[DFT (r2SCAN)] TiZn2Al5 [C2/m, monoclinic], +2% biaxial (010) strain at constant perpendicular cell length: D(E) averaged from about 0.2 eV below to about 0.2 eV above EF = 0.306 states/eV per atom, total energy per atom referenced to zero strain = 8.248 meV/atom, mean in-plane normal stress in the tension-positive convention = 3.938 GPa